{"formula": "(10-10) La2Fe3 surface", "sg": "P-3m1", "case": "t_film = 10.5 Å", "xc": "HISS", "computed electronic band gap [eV]": 0.0}